1. the first transition state in the aqueous cleavage of the Ge-Ge bond of Ge(GeH3)(OH)2-GeH3 (a cluster model of germanium) by HF2⁻, 1 further explicit water, etchant at 1 mol/L, associative path; at this point: Ge-F forms: ωB97M-V/SMD//B3LYP-D4 Ge-Ge Wiberg bond order (bond to the leaving group) 0.93, intrinsic atomic orbital charge on the central Ge 0.93 e, intrinsic atomic orbital charge on the leaving Ge 0.27 e, Ge-F Wiberg bond order (forming bond) 0.07